DFT results

Formula & Symmetry & Case & Functional & Result \\
\hline
InLiO & P4/mmm & - & SevenNet-l3i5 (machine-learned potential) & lowest zone-center optical phonon frequency (negative if imaginary) 127.0 cm-1 \\
Al2Cu & P-3m1 & -2% biaxial strain in the (0001) plane & DFT (LDA) & lowest zone-center optical phonon frequency (negative if imaginary) 158.6 cm-1 \\
tetradymite-type Sb$_2$SeTe$_2$ & R$\bar{3}$m, #166 & (0001)-plane biaxial strain: +0.8% & PET-OMat-S+D3(BJ) (machine-learned potential) & lowest zone-center optical phonon frequency (negative if imaginary) 43.38 cm-1 \\
cuprite Cu$_2$O & - & (110)-plane biaxial strain: +2.4% & DFT-PBE & lowest zone-center optical phonon frequency (negative if imaginary) 56.32 cm-1 \\
L12 Ni$_3$Ge & Pm$\bar{3}$m, #221 & P = 2 GPa & AM05 & lowest zone-center optical phonon frequency (negative if imaginary) 200.3 cm-1 \\
orthorhombic Fe$_3$PtPdNi & Pmm2, #25 & - & PET-OMat-S (machine-learned potential) & lowest zone-center optical phonon frequency (negative if imaginary) 71.58 cm-1 \\
cubic LiCuZr$_4$S$_8$ & F$\bar{4}$3m, #216 & - & GFN1-xTB (tight binding) & lowest zone-center optical phonon frequency (negative if imaginary) 66.23 cm-1 \\
cubic BaClI & F$\bar{4}$3m, #216 & - & DFT-PBEsol & lowest zone-center optical phonon frequency (negative if imaginary) 87.97 cm-1 \\
tetragonal CoPt$_2$Si$_6$ & I4/mmm, #139 & - & PET-OMat-S (machine-learned potential) & lowest zone-center optical phonon frequency (negative if imaginary) 65.52 cm-1 \\
trigonal Sc$_5$GaN$_6$ & P$\bar{3}$m1, #164 & - & DFT-r2SCAN & lowest zone-center optical phonon frequency (negative if imaginary) 91.91 cm-1 \\
rhombohedral ordered In$_{0.5}$Al$_{0.5}$Sb & R3m, #160 & applied [11$\bar{2}$0]–[0001] shear of +4.5% & DFT-PBE & lowest zone-center optical phonon frequency (negative if imaginary) 39.27 cm-1 \\
Al4P3As & Amm2 & +1% biaxial strain in the (001) plane & DFT-PBE & lowest zone-center optical phonon frequency (negative if imaginary) 89.34 cm-1; mean high-frequency relative permittivity 8.497; n$_∞$ (orientational average) 2.915 \\
calcite-type VBO$_3$ & - & - & CHGNet 0.3.0 (machine-learned potential) & lowest zone-center optical phonon frequency (negative if imaginary) 131.2 cm-1 \\
PbO & - & sheet, +1.5% biaxial strain in its plane & DFT-PBEsol & lowest zone-center optical phonon frequency (negative if imaginary) 78.50 cm-1 \\
tetragonal Mn$_2$Co$_3$Pd$_3$ & P$\bar{4}$m2, #115 & - & MACE-MPA-0 (machine-learned potential) & lowest zone-center optical phonon frequency (negative if imaginary) 102.0 cm-1 \\
CdCl2 & - & sheet, +2% uniaxial strain in its plane, at right angles to a shortest lattice vector & DFT (LDA) & lowest zone-center optical phonon frequency (negative if imaginary) 129.1 cm-1 \\
Zn2PI & P-6m2 & at 0.5 GPa & rVV10 & lowest zone-center optical phonon frequency (negative if imaginary) -34.35 cm-1 \\
ilmenite-type ZnSnO$_3$ & - & - & DFT-PBE & lowest zone-center optical phonon frequency (negative if imaginary) 104.5 cm-1; mean high-frequency relative permittivity 4.871; n$_∞$ (orientational average) 2.207 \\
rhombohedral K$_4$AsF & R$\bar{3}$m, #166 & - & PET-MAD-S 1.6 (machine-learned potential) & lowest zone-center optical phonon frequency (negative if imaginary) -97.13 cm-1 \\
trigonal ZrRe$_2$O$_8$ & P$\bar{3}$m1, #164 & - & PBE+D3(BJ) & lowest zone-center optical phonon frequency (negative if imaginary) 42.98 cm-1 \\
Pb2ZnO3 & C2/m & - & DFT-PBEsol & lowest zone-center optical phonon frequency (negative if imaginary) 41.02 cm-1; mean high-frequency relative permittivity 5.783; n$_∞$ (orientational average) 2.405 \\
rhombohedral Bi$_2$Se$_3$ & R$\bar{3}$m, #166 & - & DFT (LDA) & lowest zone-center optical phonon frequency (negative if imaginary) 46.01 cm-1 \\
trigonal NbSn$_2$S$_6$ & P$\bar{3}$m1, #164 & P = 2 GPa & rVV10 & lowest zone-center optical phonon frequency (negative if imaginary) 31.76 cm-1 \\
rock-salt ZnO & Fm$\bar{3}$m, #225 & ε$_{biax}$ = +1% in the (001) plane, all other strains zero & r²SCAN+D3(BJ)-ATM & lowest zone-center optical phonon frequency (negative if imaginary) 215.2 cm-1 \\